pristine Ru(0001), reaction Ru(EtCp)2 → C14H17Ru* + H* (by C-H scission; Ru(EtCp)2 = bis(ethylcyclopentadienyl)ruthenium) at a full inhibitor layer of benzoic acid (bound by PhCOOH → C7H5O2* + ½ H2; 1.9 per nm²), less one molecule per cell,, 1.57 nm² supercell / r2SCAN+rVV10 (remark: an unconfirmed saddle; the inhibitors move aside, over an unknown barrier) / Bader charge of the reacting Ru atom at the transition state 0.10 e / Bader charge of the reacting C atom at the transition state -0.26 e / Bader charge of the reacting H atom at the transition state -0.01 e
amorphous RuO<sub>2</sub> film on Ru(0001) bearing 3.8 OH/nm² (model of the native oxide on Ru), reaction [C4H9S]* + MoCl5 → Cl* + [C4H9S]MoCl4 at a full inhibitor layer of butanethiol (bound by BuSH + OH* → C4H9S* + H2O; 3.8 per nm²), 1.57 nm² supercell / r2SCAN+rVV10 (remark: an unconfirmed saddle; one patch of a glass that a learned potential made) / Bader charge of the reacting Ru atom at the transition state 1.66 e / Bader charge of the reacting S atom at the transition state -0.15 e / Bader charge of the reacting Mo atom at the transition state 1.97 e / Bader charge of the reacting Cl atom at the transition state -0.59 e